DFT results

Calculations on the reaction Ru(PhEt)(Et-chd) → Ru(PhEt)* + Et-chd* (Ru(PhEt)(Et-chd) = (1-ethyl-1,4-cyclohexadiene)(ethylbenzene)ruthenium) at a full inhibitor layer of acetylacetone (enol) (bound by Hacac → C5H7O2* + ½ H2; 2.5 per nm²), less one molecule per cell, on pristine Ru(0001) (1.57 nm² cell, gas at 10 Pa) with transition-state theory on r²SCAN+rVV10 (remark: not checked against measurements; from a constrained structure, not a true saddle; the inhibitors move aside, over an unknown barrier; with estimated vibrations) yield a log10 of the prefactor of the reaction from the adsorbed state in s⁻¹ at 250 °C of 15.0 and a log10 of the surface reaction rate constant relative to the adsorbed state, k in s⁻¹, T = 250 °C of -10.9. Calculations on the reaction Mo(NtBu)2(NMe2)2 → Mo(NtBu)(NMe2)2* + NtBu* (Mo(NtBu)2(NMe2)2 = bis(tert-butylimido)bis(dimethylamido)molybdenum) at a full inhibitor layer of butanal (bound by butanal → C4H7O* + ½ H2; 4.0 per nm²) on pristine W(110) (1.48 nm² cell, gas at 10 Pa) with transition-state theory on r²SCAN+rVV10 (remark: not checked against measurements; from a constrained structure, not a true saddle; its electronic state is in doubt; with estimated vibrations) yield a log10 of the prefactor of the reaction from the adsorbed state in s⁻¹ at 250 °C of 9.2 and a log10 of the surface reaction rate constant relative to the adsorbed state, k in s⁻¹, T = 250 °C of -54.6. Calculations on the reaction O-[C5H13O2Si]* + MoO2Cl2 → O-MoO2Cl* + [C5H13O2Si]Cl at a full inhibitor layer of trimethoxy(propyl)silane (bound by Si(nPr)(OMe)3 + H* → SiC5H13O2* + CH4O; 0.7 per nm²) on methylated a-SiO$_{2}$ representing SiOCH, with surface densities of 2.8 nm⁻² for Si-CH$_{3}$ and 1.4 nm⁻² for OH (1.45 nm² cell, gas at 10 Pa) with transition-state theory on r²SCAN+rVV10 (remark: not checked against measurements; one patch of a glass that a learned potential made; the slab may have a lower form; with estimated vibrations) yield a log10 of the prefactor of the reaction from the adsorbed state in s⁻¹ at 400 °C of 13.2 and a log10 of the surface reaction rate constant relative to the adsorbed state, k in s⁻¹, T = 400 °C of 2.6. Calculations on the reaction RuO4 → RuO4* (in which the surface's Si-N bond parts) at a full inhibitor layer of trichloro(propyl)silane (bound by Si(nPr)Cl3 + H* → SiC3H7Cl2* + HCl; 2.6 per nm²) on amorphous Si3N4 with 4.3 NH2 and 4.3 NH per nm² (1.16 nm² cell, gas at 10 Pa) with transition-state theory on r²SCAN+rVV10 (remark: not checked against measurements; from a constrained structure, not a true saddle; its edge-sharing tetrahedra may be unusually reactive; its electronic state is in doubt; one patch of a glass that a learned potential made; the slab has a lower form; with estimated vibrations) yield a log10 of the prefactor of the reaction from the adsorbed state in s⁻¹ at 250 °C of 12.3 and a log10 of the surface reaction rate constant relative to the adsorbed state, k in s⁻¹, T = 250 °C of -26.6. With transition-state theory on r²SCAN+rVV10, we obtain for the reaction [C5H7O2]* + MoO2Cl2 → Cl* + [C5H7O2]MoO2Cl* at a full inhibitor layer of acetylacetone (enol) (bound by Hacac + OH* → C5H7O2* + H2O; 3.6 per nm²), less one molecule per cell, on amorphous Al$_{2}$O$_{3}$ with 7.2 OH/nm² (1.11 nm² cell, gas at 10 Pa) (remark: not checked against measurements; a surface atom is drawn up, over an unknown barrier; from a constrained structure, not a true saddle; one patch of a glass that a learned potential made; the slab has a lower form; the top may be a constrained point on the way into the layer; with estimated vibrations) a log10 of the prefactor of the reaction from the adsorbed state in s⁻¹ at 400 °C of 12.4 and a log10 of the surface reaction rate constant relative to the adsorbed state, k in s⁻¹, T = 400 °C of 8.7. With transition-state theory on r²SCAN+rVV10, we obtain for the reaction MoCl5 → MoCl4* + Cl* at a full inhibitor layer of methanesulfonic acid (bound by MeSO3H → CH3SO3* + ½ H2; 5.9 per nm²) on pristine Mo(110) (1.54 nm² cell, gas at 10 Pa) (remark: not checked against measurements; each molecule is taken to wait as the bound ion; the adsorbed precursor is ionized, so this holds only at about one per cell; the inhibitors move aside, over an unknown barrier; with estimated vibrations) a log10 of the prefactor of the reaction from the adsorbed state in s⁻¹ at 400 °C of 12.0 and a log10 of the surface reaction rate constant relative to the adsorbed state, k in s⁻¹, T = 400 °C of -9.3. With transition-state theory on r²SCAN+rVV10, we obtain for the reaction O-H* + HfCp2Me2 → O-Hf(C5H5)Me2* + CpH (HfCp2Me2 = bis(cyclopentadienyl)dimethylhafnium) at a full inhibitor layer of acetylacetone (enol) (bound by Hacac + OH* → C5H7O2* + H2O; 3.3 per nm²), less one molecule per cell, on amorphous HfO2 with 6.7 OH per nm² (1.19 nm² cell, gas at 10 Pa) (remark: not checked against measurements; from a constrained structure, not a true saddle; one patch of a glass that a learned potential made; with estimated vibrations) a log10 of the prefactor of the reaction from the adsorbed state in s⁻¹ at 250 °C of 11.3 and a log10 of the surface reaction rate constant relative to the adsorbed state, k in s⁻¹, T = 250 °C of -28.3. Calculations on the reaction Hf(NMe2)4 → Hf(NMe2)3* + NMe2* (Hf(NMe2)4 = tetrakis(dimethylamido)hafnium) at a full inhibitor layer of 3-hexyne (bound by hexyne → C6H9* + ½ H2; 3.4 per nm²), less one molecule per cell, on bare Co(0001) (1.47 nm² cell, gas at 10 Pa) with transition-state theory on r²SCAN+rVV10 (remark: not checked against measurements; from a constrained structure, not a true saddle; with estimated vibrations) yield a log10 of the prefactor of the reaction from the adsorbed state in s⁻¹ at 250 °C of 9.9 and a log10 of the surface reaction rate constant relative to the adsorbed state, k in s⁻¹, T = 250 °C of -10.8.